Calculated properties

aluminum nitride (P63mc, hexagonal), ordered alloy with Ga substituting for 1 of 4 Al atoms, wurtzite, charge-neutral Al3GaN4 supercell, space group P3m1, Ga occupying entire (0001) planes, uniaxial tension along [0001], other stress components relaxed; r2SCAN meta-GGA; true tensile stress (at 1% tensile strain) 3.61 GPa; true tensile stress (at 2.5% tensile strain) 9.10 GPa; true tensile stress (at 5% tensile strain) 18.2 GPa; true tensile stress (at 7.5% tensile strain) 26.5 GPa; true tensile stress (at 10% tensile strain) 33.5 GPa; true tensile stress (at 12.5% tensile strain) 38.6 GPa
monoclinic HfO2 (P21/c), interstitial W, charge +3, spin 1/2, about C1 symmetry, nucleus: O with 1 W at 2.03 Å and 3 Hf at 2.14 to 2.22 Å, 2.03 Å from the atom with the most spin; HSE06 hybrid DFT; isotropic ¹⁷O hyperfine coupling a -0.03 MHz; axial ¹⁷O hyperfine coupling b (A∥ = a + 2b) -4.55 MHz; quadrupole coupling eQVzz/h of ¹⁷O -2.55 MHz; field-gradient asymmetry η 0.71; net spin on the atom (in its Voronoi cell) 0.036 electrons; net p spin on the atom (in its PAW sphere) 0.009 electrons